formula	method	remark	0 K thermochemical threshold energy [eV]
the gas-phase ion-pair formation e⁻ + CuClBr → CuBr⁺ + Cl⁻ + e⁻	ωB97M-V//ωB97X-D3(BJ)	not checked against measurements	8.41
the gas-phase dissociative electron attachment e⁻ + Ta(NEt)I3 → TaI3⁻ + NEt	PBE0-D3(BJ)//ωB97X-D3(BJ)	not checked against measurements; the double hybrid and the other functionals disagree	4.21